| Compound | Space group | System | Functional | Lattice strain perpendicular to the (0001) planes [%] |
|---|---|---|---|---|
| InSc$_{2}$N$_{3}$ | P$\bar{3}$m1 | -1.2% biaxial strain parallel to (0001) | GGA-PBE | 0.595 |
| Ge$_{2}$Bi$_{2}$Te$_{5}$ | R3m | -1% biaxial strain parallel to (0001) | rev-vdW-DF2 | 0.862 |
| NiFe$_{2}$ | P$\bar{3}$m1 | -1% biaxial strain parallel to (0001) | GGA-PBE | 0.542 |
| VTa$_{2}$N$_{3}$ | P$\bar{6}$ | -0.75% biaxial strain parallel to (0001) | DFT-LDA | 0.351 |
| In3GaSe2S2 | P3m1 | -1.5% biaxial strain in the (0001) plane | PBE+D3(BJ) | 0.916 |
| Li8HfO6 | R-3 | -0.8% biaxial strain in the (0001) plane | GGA-PBEsol | 0.474 |
| α-trisilicon tetranitride | P31c | -1.2% biaxial strain parallel to (0001) | GGA-PBE | 0.684 |
| CdI2-type hafnium(IV) sulfide | - | -0.5% biaxial strain parallel to (0001) | PBE+D3(BJ) | 0.193 |
| corundum-type diindium trioxide | R$\bar{3}$c | -0.8% biaxial strain parallel to (0001) | GGA-PBEsol | 0.885 |
| α-elemental magnesium | - | -2% biaxial strain parallel to (0001) | GGA-PBEsol | 1.183 |
| MoW$_{2}$ | P$\bar{3}$m1 | -1.5% biaxial strain parallel to (0001) | GGA-PBEsol | 1.420 |
| CaHgOS | P63mc | -1.6% biaxial strain in the (0001) plane | r²SCAN | 1.484 |
| LiAgNb2O6 | R3 | +2.4% biaxial strain in the (0001) plane | GGA-PBE | -2.144 |
| GeBi3SbS7 | P3m1 | -2% biaxial strain in the (0001) plane | rev-vdW-DF2 | 2.007 |
| tungsten monocarbide | P6$_{3}$mc | +1.2% biaxial strain parallel to (0001) | DFT-LDA | -0.896 |
| AlBaBO$_{3}$F$_{2}$ | P$\bar{6}$2c | -1.5% biaxial strain parallel to (0001) | GGA-PBEsol | 1.376 |